{"compound": "hydroxylated bixbyite In2O3(111) bearing 3.4 bridging OH groups per nm²", "system": "reaction O-InMe2* + N2O → O-InMe(OMe)* + N2 (oxidant's insertion; following O-H* + InMe3 → O-InMe2* + CH4; the grafted In is bonded to one O and one OH of the surface), calculated in a cell of 1.78 square nanometers", "method": "r2SCAN+rVV10", "remark": "charges from the smooth valence density", "net charge on the reacting In atom from Bader analysis of the transition state [e]": 1.54, "net charge on the reacting C atom from Bader analysis of the transition state [e]": -0.30, "net charge on the reacting N atom from Bader analysis of the transition state [e]": 0.02, "net charge on the reacting O atom from Bader analysis of the transition state [e]": -0.56}
{"compound": "MgCp2 adsorbed on amorphous HfO2 with 6.7 F per nm²", "system": "molecular adsorbate, areal density 0.84 nm⁻²", "method": "RPBE-D3//r2SCAN+rVV10", "remark": "not checked against measurements; partly dissociated, with a bond stretched by over 18%; one small patch, and a learned potential made the glass; the surface is metastable, as it has a lower form; a bond of the surface opens", "ΔE_ads (negative means binding) [eV]": -1.29}
{"compound": "monoclinic Ga2O3", "system": "Zn dopant on a Ga site next to a C dopant on an O site (Zn_Ga–C_O), charge 0, spin 1/2, on the Ga site with 4 O at a mean 1.84 Å and the O site with 3 Ga at a mean 1.87 Å, about C1 symmetry, nucleus: Ga with 4 O at 1.92 to 2.18 Å and 1 C at 2.00 Å, 2.0 Å from the atom with the most spin", "method": "hybrid DFT (HSE06)", "C_Q(⁶⁹Ga) [MHz]": -41.8, "EFG asymmetry parameter η": 0.52, "Voronoi spin population of the atom [electrons]": 0.003, "l = 0 projected spin population in the atom's PAW sphere [electrons]": -0.004, "p-orbital spin population in the atom's PAW sphere [electrons]": -0.001, "d contribution to the site's PAW-sphere spin magnetisation [electrons]": 0.005}
{"compound": "theta-Al2O3", "system": "Al vacancy next to an Y dopant on an Al site (V_Al–Y_Al), at the energy minimum of the migration path", "method": "DFT (PBEsol)", "remark": "a rival form or path lies close; not checked against measurements", "minimum principal component of the elastic dipole tensor, charge state -3, Fermi level at the valence band maximum (positive for expansion) [eV]": -7.5, "intermediate principal component of the defect elastic dipole in charge state -3, Fermi energy at the valence-band maximum, positive for a defect that expands the host [eV]": 17.5, "largest principal value of the elastic dipole tensor in charge state -3 with the Fermi level at the VBM (positive for lattice expansion) [eV]": 28.0}
{"compound": "β-Si3N4(0001) surface with 6.0 NH2 and 6.0 NH groups per nm²", "system": "etch step (*N)2SiF2 + HF(g) + NH3(g) → (*N)SiF3 + *NH + NH3(g) (HF breaking the Si-N back bond, with NH3 as the proton's relay; once the site has reacted with 1 HF; the site also has a dative bond to *NH2), simulation cell with a 1.50 nm² cross-section parallel to the surface", "method": "HSE06-D3(BJ)//r2SCAN+rVV10", "remark": "not checked against measurements; other bonds change too", "E_rxn at the best site found, isolated reactants to isolated products [eV]": -1.41}
{"compound": "non-crystalline Al2SiO5", "system": "reaction Al-O + HBr → Al-Br + H-O of one molecule with one Al-O bond, for cleavage of one 1.92 Å bond chosen for its low transition- and final-state energies, with attack on Al bound to 5 O and the leaving O bridging 3 Al at 124° and 127° to the cleaved bond", "method": "transition-state theory on r2SCAN+rVV10", "remark": "not checked against measurements; a learned potential made the glass; may be several orders of magnitude too high; the search is unsure in glasses with a metal; no tunnelling or back reaction", "log10 rate coefficient (s⁻¹, molecule already at the bond, 25 °C)": 6.2, "log10 of the reaction rate per bond in s⁻¹ at 25 °C, in equilibrium with the gas at 1 bar": 6.2}
{"compound": "low-cristobalite SiO2(101) (single-silanol coverage: 4.9 nm⁻²)", "system": "band of the C-H stretch of CH bonded to two C and Hf (5 modes per cell) at the reacting site after the step O-Hf(C5H5)(NMe2)(OH)* + H2O → O-Hf(C5H5)(OH)2* + HNMe2 (earlier: HfCp(NMe2)3 binds at O-H and loses NMe2 as HNMe2, then H2O replaces the grafted group's NMe2 with OH, releasing HNMe2), cell covering 1.6 square nanometres", "method": "r2SCAN+rVV10", "remark": "the product may have lower forms", "mean length of the bonds involved in the stretch [angstrom]": 1.082, "bond-projected interatomic force constant in Cartesian coordinates [eV/Å²]": 33.6}
{"compound": "(100)-oriented Si slab with a 2×1 reconstruction and every dimer atom singly terminated by H", "system": "one impact of a neutral 50 eV Ar atom, incidence angle 75° to the normal, impact parameters 1.61 Å (H, 1.4 Å above the top) and 0.75 Å (H, 1.4 Å above the top), 0 K, depth zero at the highest host atom, positive inward, negative outward", "method": "r2SCAN molecular dynamics", "remark": "one trajectory, not a mean", "projectile kinetic energy at 25.9 fs [eV]": 50.02, "projectile kinetic energy at 30.1 fs [eV]": 49.93, "projectile kinetic energy at 64.7 fs [eV]": 40.85, "projectile kinetic energy at 91.2 fs [eV]": 36.65, "projectile kinetic energy at 96.9 fs [eV]": 35.39, "projectile kinetic energy at 137.1 fs [eV]": 35.78}